Simulation summary

rev-vdW-DF2//r2SCAN+rVV10 run on a-SiO2 surface with OH coverage of 4.1 nm⁻², etch step (*O)3SiF + CHF3(g) → (*O)2SiF2 + *OCHF2 (CHF3 breaking the Si-O back bond), central Si with r(Si–F) = 1.58 Å and r(Si–O) = 1.60, 1.61, 1.63 Å before reaction, scissile bond 1.63 Å, A_cell = 1.45 nm² (remark: r2SCAN+rVV10 missed its lab check on barriers; one patch of a glass that a learned potential made; one site of one small amorphous model; the reference surface relaxed to a lower form; the saddle may be that of another motion; the surface is metastable, as it has a lower form) finished: activation barrier (from the adsorbed state) = 2.25 eV, transition-state energy (relative to the separated reactants) = 1.94 eV, reverse barrier = 3.31 eV, overall barrier (largest rise from any state to a later one) = 2.25 eV